{"compound": "CdGa2O4", "space_group": "I-4", "method": "MACE-MPA-0 (machine-learned potential)", "bulk modulus [GPa]": 71}
{"compound": "VTaC2", "space_group": "R-3m, no. 166", "method": "LDA (VWN)", "average DOS within approximately ±0.2 eV of the Fermi level [states/eV per atom]": 0.422, "mean magnitude of the group velocity on the Fermi surface [10⁵ m/s]": 4.786}
{"compound": "Zr4Cr3N7", "space_group": "C2/m, no. 12", "system": "ε_[100] = -3%, uniaxial", "method": "r2SCAN+rVV10", "net magnetic moment μ [μB/atom]": 0.6}
{"compound": "A-type yttrium oxide", "system": "(10-10)-plane biaxial strain: +1%", "method": "CHGNet 0.3.0 (machine-learned potential)", "lowest optical-branch frequency at the BZ center (negative for an imaginary mode) [1/cm]": 114.1}